r2SCAN+SOC run on AsS2Sb2 (C2/m) (remark: The undoped crystal's own electrons and holes change the coefficient by 10 μV/K or more up to 10¹⁸ per cm³ at 600 K and up to 10¹⁹ at 900 K, and the second set's often at heavier doping and lower temperature too. Those values, of which some even have their sign reversed, hang on the gap, and on giving electrons and holes the same relaxation time. r2SCAN usually makes a gap too narrow. HSE06 gives these bands a gap of 0.59 eV) finished: undoped Seebeck coefficient along the third-best conducting direction at 300 K = 70 μV K⁻¹, undoped Seebeck coefficient along the third-best conducting direction at 600 K = 78 μV K⁻¹, undoped Seebeck coefficient along the third-best conducting direction at 900 K = 86 μV K⁻¹
HSE06+SOC run on Bi2Li3Y (P-3m1) finished: undoped Seebeck coefficient at 300 K = -18 μV K⁻¹, undoped Seebeck coefficient at 600 K = -24 μV K⁻¹, undoped Seebeck coefficient at 900 K = -24 μV K⁻¹